DFT results

* MgBeTe2 (I-42d): hybrid DFT (HSE06) complexity factor of the holes in HSE06 1.1, hole mass in HSE06, in the lightest direction 0.58 mₑ, hole mass in HSE06, in the heaviest direction 0.65 mₑ, least vertical distance from the holes' band to the next, near its edge, in HSE06 0.01 eV, assured complexity factor of the holes in HSE06 1.1, assured density-of-states mass of the holes in HSE06 0.68 mₑ
* tetragonal In4AsP3 (I-42m): hybrid DFT (HSE06) complexity factor of the holes in HSE06 1.9, hole mass in HSE06, in the lightest direction 0.50 mₑ, hole mass in HSE06, in the heaviest direction 0.50 mₑ, least vertical distance from the holes' band to the next, near its edge, in HSE06 0.00 eV, assured complexity factor of the holes in HSE06 1.9, assured density-of-states mass of the holes in HSE06 0.77 mₑ
* ε-indium(III) sulfide: hybrid DFT (HSE06) complexity factor of the holes in HSE06 6.3, hole mass in HSE06, in the lightest direction 0.86 mₑ, hole mass in HSE06, in the heaviest direction 1.04 mₑ, least vertical distance from the holes' band to the next, near its edge, in HSE06 0.04 eV, assured complexity factor of the holes in HSE06 6.3, assured density-of-states mass of the holes in HSE06 3.09 mₑ
* monoclinic BeSnAsP (Cc): hybrid DFT (HSE06) complexity factor of the holes in HSE06 1.2, hole mass in HSE06, in the lightest direction 0.15 mₑ, hole mass in HSE06, in the heaviest direction 0.80 mₑ, least vertical distance from the holes' band to the next, near its edge, in HSE06 0.09 eV, assured complexity factor of the holes in HSE06 1.2, assured density-of-states mass of the holes in HSE06 0.34 mₑ
* monoclinic CsIn5S8 (C2/m): hybrid DFT (HSE06) complexity factor of the holes in HSE06 4.0, hole mass in HSE06, in the lightest direction 0.82 mₑ, hole mass in HSE06, in the heaviest direction 2.88 mₑ, least vertical distance from the holes' band to the next, near its edge, in HSE06 0.06 eV, assured complexity factor of the holes in HSE06 3.1, assured density-of-states mass of the holes in HSE06 2.77 mₑ
* monoclinic KBi5S8 (Cm): hybrid DFT (HSE06) complexity factor of the holes in HSE06 1.9, hole mass in HSE06, in the lightest direction 0.87 mₑ, hole mass in HSE06, in the heaviest direction 2.04 mₑ, least vertical distance from the holes' band to the next, near its edge, in HSE06 0.15 eV, assured complexity factor of the holes in HSE06 1.8, assured density-of-states mass of the holes in HSE06 1.61 mₑ
* tetragonal Ca4ZnO5 (I4): hybrid DFT (HSE06) complexity factor of the holes in HSE06 9.3, hole mass in HSE06, in the lightest direction 1.43 mₑ, hole mass in HSE06, in the heaviest direction 5.49 mₑ, least vertical distance from the holes' band to the next, near its edge, in HSE06 0.00 eV, assured complexity factor of the holes in HSE06 3.8, assured density-of-states mass of the holes in HSE06 7.05 mₑ
* monoclinic Ag2CdSnSeS3 (Cm): hybrid DFT (HSE06) complexity factor of the holes in HSE06 2.1, hole mass in HSE06, in the lightest direction 0.30 mₑ, hole mass in HSE06, in the heaviest direction 4.17 mₑ, least vertical distance from the holes' band to the next, near its edge, in HSE06 0.03 eV, assured complexity factor of the holes in HSE06 2.1, assured density-of-states mass of the holes in HSE06 1.05 mₑ
* chalcopyrite silver gallium telluride: hybrid DFT (HSE06) complexity factor of the holes in HSE06 0.9, hole mass in HSE06, in the lightest direction 0.24 mₑ, hole mass in HSE06, in the heaviest direction 0.50 mₑ, least vertical distance from the holes' band to the next, near its edge, in HSE06 0.12 eV, assured complexity factor of the holes in HSE06 0.9, assured density-of-states mass of the holes in HSE06 0.34 mₑ
* Ag6SnWS8 (F-43m): hybrid DFT (HSE06) complexity factor of the holes in HSE06 4.5, hole mass in HSE06, in the lightest direction 1.70 mₑ, hole mass in HSE06, in the heaviest direction 1.70 mₑ, least vertical distance from the holes' band to the next, near its edge, in HSE06 0.01 eV, assured complexity factor of the holes in HSE06 4.5, assured density-of-states mass of the holes in HSE06 4.65 mₑ
* orthorhombic K2CuVS4 (Fddd): hybrid DFT (HSE06) complexity factor of the holes in HSE06 3.9, hole mass in HSE06, in the lightest direction 0.78 mₑ, hole mass in HSE06, in the heaviest direction 11.38 mₑ, least vertical distance from the holes' band to the next, near its edge, in HSE06 0.00 eV, assured complexity factor of the holes in HSE06 3.9, assured density-of-states mass of the holes in HSE06 4.36 mₑ
* orthorhombic Zn2BeO3 (Cmc21): hybrid DFT (HSE06) complexity factor of the holes in HSE06 1.4, hole mass in HSE06, in the lightest direction 1.43 mₑ, hole mass in HSE06, in the heaviest direction 3.28 mₑ, least vertical distance from the holes' band to the next, near its edge, in HSE06 0.01 eV, assured complexity factor of the holes in HSE06 1.4, assured density-of-states mass of the holes in HSE06 2.34 mₑ